Computed values

When (ethylcyclopentadienyl)(pyrrolyl)ruthenium adsorbed on W (110), bare (supercell area of 1.13 nm²) is calculated with transition-state theory on optB88-vdW//r²SCAN+rVV10 (remark: not checked against measurements; crowded by its periodic images; the adsorbed molecule has a nearly broken bond), the molecular desorption activation energy from the local Arrhenius slope at 250 °C is 4.88 eV, the log10 of the rate coefficient for molecular desorption in s⁻¹ at 150 °C is -39.7, the log10 of the rate coefficient for molecular desorption in s⁻¹ at 250 °C is -28.6, the log10 of the rate coefficient for molecular desorption in s⁻¹ at 350 °C is -21.0 and the log10 of the rate coefficient for molecular desorption in s⁻¹ at 450 °C is -15.6.
When Fe on Zr's site in monoclinic ZrO2 (P21/c) (charge 0, spin 2, about C1 symmetry) is calculated with DFT-HSE06 (remark: the ground state is unsure), the net unpaired spin on all iron atoms combined is 3.74 electrons, the net unpaired spin on all oxygen atoms combined is 0.23 electrons and the net unpaired spin on all zirconium atoms combined is 0.04 electrons.
When off-center B on Ta's site in TaSi₂ (P6₂22) is calculated with r²SCAN + defect scattering theory (remark: not checked against measurements), the Δρ0,avg/c in the dilute limit is 62.6 μΩ cm per at.%, the residual resistivity increase per at.% of defects along [100], dilute limit is 76.2 μΩ cm per at.% and the Δρ0,c per at.% in the dilute limit is 35.5 μΩ cm per at.%.
When the reaction Hf-N + H2O → Hf-OH + H-N of one molecule with one Hf-N bond in a-Hf₂Si₂O₅N₂ (at one 2.08 Å bond picked for a low transition state and for a low product, with the attacked Hf bonded to 3 N and 2 O, and the leaving N to 1 Si and 2 Hf at angles of 97° and 117° to the bond) is calculated with rev-vdW-DF2 on r²SCAN+rVV10 geometries (remark: barely checked against measurements; a learned potential made the glass; other bonds change too; probably about 0.2 eV too low, to judge by coupled cluster on molecules; the search is unsure in glasses with a metal; the attacked bond doesn't fully break), the ΔE‡ (relative to the separated gas molecule and glass) is -0.56 eV.
We ran r²SCAN-D4//ωB97X-D3(BJ) on gaseous CFBr3 (name: tribromofluoromethane) (remark: not checked against measurements) and found that its adiabatic ionization potential with rearrangement of the cation is 10.04 eV, its electron affinity at the fixed neutral geometry is 0.64 eV, its AEA is 1.68 eV and its vertical detachment energy of the anion is 2.88 eV.
We ran rev-vdW-DF2 on the reaction 2 Ru(EtCp)2(g) + 3 SiH2I2(g) → Ru2Si3(s) + 4 cyclo[C(CHCH3)CHCHCHCH](g) + 5 H2(g) + 3 I2(g) (remark: this method missed its lab check, putting depositions too far uphill) and found that its reaction energy (electronic) is 5.32 eV, its reaction Gibbs energy at 200 °C with all gaseous species at partial pressures of 1 bar is -0.01 eV, its reaction Gibbs energy at 300 °C with all gaseous species at partial pressures of 1 bar is -0.96 eV and its reaction Gibbs energy at 400 °C with all gaseous species at partial pressures of 1 bar is -1.92 eV.
When an O atom (bonded to 4 In; 3.27 Å from the defect) at an O vacancy (charge +2; the missing O was bonded to 3 In; nearest metals In at 2.5 Å, In at 2.7 Å, In at 2.8 Å, In at 2.9 Å and In at 3.6 Å) in amorphous In₂O₃ is calculated with LAK on r²SCAN geometries (remark: such values missed their lab check; a learned potential made the glass), the oxygen-17 quadrupolar coupling C_Q is -2.05 MHz.
We ran DFT-PBEsol on polar orthorhombic (Pca21) Hf0.5Zr0.5O2 with Ba on 6.25% of the cation sites and compensating vacancies on 3.12% of the O sites (stress-free, one quasi-random Hf15Zr15Ba2O62 cell) and found that its tr(ε^S)/3 (static, relative) is 25.0, its long-axis (a) static dielectric constant, strain-clamped is 22.7, its strain-clamped static dielectric constant εbb is 25.3 and its static k value along the polar c axis at fixed strain is 26.9.
When the gas-phase dissociative ionization e⁻ + n-C5H12 → CH3CHCH2CH2CH3 + H⁺ + 2 e⁻ (parent molecule: pentane) is calculated with r²SCAN-D4//ωB97X-D3(BJ), the thermodynamic energy threshold E_thr at 0 K is 17.52 eV.
When the reaction O-H* + Ru(PhEt)(Et-chd) → O-Ru(PhEt)(Et-chd·H)* (Ru(PhEt)(Et-chd) = (1-ethyl-1,4-cyclohexadiene)(ethylbenzene)ruthenium) at a full inhibitor layer of (dimethylamino)trimethylsilane (bound by SiMe3(NMe2) + H* → SiC3H9* + C2H7N; 0.7 per nm²) on methylated a-SiO₂ representing SiOCH, with surface densities of 2.8 nm⁻² for Si-CH₃ and 1.4 nm⁻² for OH (supercell area of 1.45 nm²) is calculated with r²SCAN+rVV10 (remark: not checked against measurements; a spectator ligand has slipped on or left its metal; crowded by its periodic images; one patch of a glass that a learned potential made; the slab may have a lower form), the activation barrier relative to the adsorbed state is 2.14 eV.
We ran ωB97X-D3(BJ) on gaseous TiCl3 and found that its dipole moment μ is 0.00 D.
When the reaction Ru(C2H5)Cp(CO)2* → Ru(C2H5)Cp(CO)* + CO* on Ru(0001) precovered with 3.8 NH per nm² (1.59 nm² cell) is calculated with optB88-vdW//rev-vdW-DF2 (remark: the same calculation in rev-vdW-DF2 missed its lab check on clean surfaces' barriers), the forward barrier Ea,fwd, referenced to the adsorbed reactant is 0.37 eV, the Ea,app (from the gas-phase reactant) is -1.88 eV and the transition-state energy relative to that on the clean surface, both referenced to the gas phase is 0.71 eV.